Computed values

compound	space group	system	functional	remark	result
Sr2Zn3InAl4 intermetallic	No. 115	neutral zinc vacancy (4-fold site), 30-atom supercell, elemental reference states	PBEsol	-	formation energy 1.2 eV
Ca2O2Cl3	No. 12	-	OFR2	-	density of states within about 0.2 eV of the Fermi level 0.634 states/eV per atom
Al2GeSe	No. 122	sulfur at the selenium position, substituted fraction x = 1/10	HSE06	doubtful: it includes the strain energy of another functional's geometry	substitution energy -0.1 eV
Mn5Co	P-62m	-	r2SCAN	-	theoretical band gap 0.0 eV
MgSc3O	Pm-3m	-	LDA	-	density of states within about 0.4 eV of the Fermi level 0.726 states/eV per atom
Mg3La	P63/mmc	(0001) surface, 10.5 Å film	r2SCAN	doubtful	density of states within about 0.2 eV of the Fermi level 0.846 states/eV per atom
AgRh5Se8	I-4m2	-	BEEF-vdW	-	density of states within about 0.4 eV of the Fermi level 0.547 states/eV per atom
RuCoNi	I4mm	(100) surface, 10.2 Å film	r2SCAN+rVV10	-	density of states within about 0.2 eV of the Fermi level 0.974 states/eV per atom; spin polarisation near the Fermi level -23.50 %; largest spin moment on one atom 2.120 μB